Simulation summary

Compound	System	Theory	Remark	Result
reaction Ru(acac)2* → Ru(acac)* + acac* on Al-terminated RuAl(100)	acac: acetylacetonate	harmonic transition-state theory on rev-vdW-DF2	this method missed its lab check on barriers	log10 of the forward rate constant in s⁻¹ (200 °C) 4.1; log10 of the forward rate constant in s⁻¹ (300 °C) 5.7; log10 of the forward rate constant in s⁻¹ (400 °C) 6.9; log10 of the backward rate constant in s⁻¹ (300 °C, per site at unit coverages) 9.0
amorphous Al$_2$O$_3$ surface at a coverage of 7.2 OH per nm²	surface Al atom (bonded to 4 O, and to C of the adsorbate; 1.7 Å below the adsorbate-free surface's top heavy atom) beside intact adsorbed 1,3-dimethylimidazol-2-ylidene, at a coverage of 0.90/nm²	r²SCAN+rVV10	one small patch, and a learned potential made the glass; the surface is metastable, as it has a lower form	shortest bond length Al-O 1.84 Å; longest bond length Al-O 1.99 Å; bond length Al-C (to the adsorbate) 2.09 Å
Si(001) with an overlayer of HfO$_2$	Si atom (bonded to 1 Cl at 2.08 Å and 3 Si at 2.35 to 2.40 Å; bonded to the added Cl; 0.7 Å into the Si from the interface) at a Si dangling bond (backed by three Si) with added Cl (charge 0; 0.3 Å into the amorphous HfO2 from the interface) in a stack	PBEsol ΔSCF on HSE06 geometries	atoms' shifts narrowly missed their lab check; one small model of the interface; the frozen core made Si's shifts 12% too large in test molecules	core-level Si 2p binding-energy shift (relative to the mean line inside the Si without the defect) 0.69 eV; initial-state part of the Si 2p shift (relative to the mean line inside the Si without the defect) 0.61 eV; final-state (screening) part of the Si 2p shift (relative to the mean line inside the Si without the defect) 0.08 eV
anatase titanium dioxide	aluminum substituting for titanium, charge +1, spin 1, about Cs symmetry, nucleus: O with 3 Ti at 1.91 to 2.00 Å, 2.73 Å from the atom with the most spin, mean of 2 alike	PBEsol on HSE06 geometries	a lower, rearranged state exists; the sign means little, as η is near 1	quadrupole coupling eQVzz/h of ¹⁷O -0.92 MHz
In-Zn-O in the amorphous phase (In:Zn at. ratio 1:3)	O vacancy (charge +1; the missing O was bonded to 1 In and 3 Zn; nearest metals Zn at 1.9 Å, Zn at 2.0 Å, Zn at 2.1 Å, In at 2.2 Å and Zn at 3.1 Å)	LAK on r²SCAN geometries	not checked against measurements; a learned potential made the glass; it may ionize in a larger cell; this form is never the stable one in HSE06	standard deviation of the whole ESR pattern from In, Ga and H hyperfine splittings 22.0 mT; standard deviation of the whole ESR pattern from In, Ga and H hyperfine splittings (without the nucleus that adds most) 3.0 mT; participation ratio of the spin (as a share of a cell of about 150 atoms) 0.084
CH$_3$CH$_2$CH$_2$CH$_3$(ads) on TiSi$_2$(021) (C49 structure, Si termination, a < c < b)	-	rev-vdW-DF2	this method missed its lab check	adsorption energy (negative if bound) -0.35 eV; formation energy (against CH4(g) and H2(g)) 1.60 eV
Ru atom inserted into amorphous HfSiO$_4$	charge state -1, E$_F$ at midgap, averaged over the lowest-energy site of each cell	HSE06 on r²SCAN geometries	not checked against measurements; a learned potential made the glass	solution energy (against a free Ru atom) -0.73 eV
native oxide of molybdenum, modeled as amorphous MoO$_3$ with 4.1 OH per nm²	reaction C3H9Si* + H2O → C3H10OSi + H* at a full inhibitor layer of (dimethylamino)trimethylsilane (bound by SiMe3(NMe2) + H* → SiC3H9* + C2H7N; 2.7 per nm²), in-plane cell area 1.46 nm², pressure of the gas 10 Pa	transition-state theory on HSE06-D3(BJ)//r²SCAN+rVV10	r2SCAN+rVV10 missed its lab check on layers' densities and losses; an approximate top, which may be no true saddle; one patch of a glass that a learned potential made; the loss may only thin the layer; with estimated vibrations	log10 of the net rate per site in s⁻¹, ignoring competing reactions (150 °C) -12.8; log10 of the net rate per site in s⁻¹, ignoring competing reactions (250 °C) -10.2; log10 of the net rate per site in s⁻¹, ignoring competing reactions (350 °C) -8.5; log10 of the net rate per site in s⁻¹, ignoring competing reactions (450 °C) -7.2
a-Si$_3$N$_4$ with 4.3 NH$_2$/nm² and 4.3 NH/nm²	reaction N-H* + Hf(NMe2)4 → N-Hf(NMe2)3* + HNMe2 (Hf(NMe2)4 = tetrakis(dimethylamido)hafnium) at a full inhibitor layer of butanal (bound by butanal → C4H8O*; 0.9 per nm²), in-plane cell area 1.16 nm², pressure of the gas 10 Pa	transition-state theory on rev-vdW-DF2//r²SCAN+rVV10	not checked against measurements; its edge-sharing tetrahedra may be unusually reactive; one patch of a glass that a learned potential made; the slab has a lower form; with estimated vibrations	Arrhenius activation energy of the reaction from the adsorbed state (250 °C) 0.24 eV; log10 of the rate constant of the reaction from the adsorbed state in s⁻¹ (250 °C) 10.8; log10 of the reverse rate constant in s⁻¹ (250 °C) 12.0; log10 of the reaction probability per collision (250 °C) -5.9
reaction MoH2Cp2* + O* → MoH2(cyclo[CCHCHCHCH])(Cp)* + OH* on Mo(111)	-	RPBE//rev-vdW-DF2	-	activation barrier from the separately adsorbed reactants 0.65 eV
gas-phase reaction AlH(CH3)Cl → Al(CH3) + HCl	-	transition-state theory on ωB97M(2)//PBE0-D3(BJ) with Lindemann falloff	the same calculation in ωB97M-V missed its lab check on main-group rates	log10 of the rate constant in s⁻¹ (300 °C, in 100 Pa of N2) -14.6
non-crystalline InGaZnO$_4$ formed by cooling at 3 kelvin per picosecond	In atom (bonded to 5 O; to 6 O without the defect; 2.57 Å from the defect) at an O vacancy holding two H (charge 0; as two H on metals; the missing O was bonded to 2 In, 1 Ga and 1 Zn; nearest metals Ga at 1.7 Å, Zn at 2.0 Å, In at 2.2 Å, In at 2.6 Å and Zn at 3.3 Å)	LAK on r²SCAN geometries	such values missed their lab check, which had only other elements; a learned potential made the glass	quadrupole coupling C_Q of ¹¹⁵In -242 MHz